Compound  Case  Functional  Remark  Theoretical pre-reaction bandgap of the thin slab with surface states included [eV]  E_HOMO (slab, vs. vacuum, before reaction) [eV]  Lowest unoccupied eigenvalue of the slab prior to the step (E_vac = 0) [eV]  Theoretical energy gap of the thin slab including surface states at the reaction's saddle point [eV]  Theoretical thin-slab Eg including surface states after reaction and desorption of any gaseous byproduct [eV]  Slab HOMO energy vs. vacuum after reaction (any gas-phase product removed) [eV]
OH-functionalized amorphous SiO2 (4.1 groups/nm²)  reaction O-H* + O-Al(OiPr)2* → (O)2Al(OiPr)* + iPrOH (later ligand exchange; following O-H* + Al(OiPr)3 → O-Al(OiPr)2* + iPrOH; the grafted Al is bonded to one O and one OH of the surface), 1.45 nm² cell  HSE06-D3(BJ)//r2SCAN+rVV10  one patch of a glass that a learned potential made  5.81  -7.28  -1.47  5.96  6.35  -7.91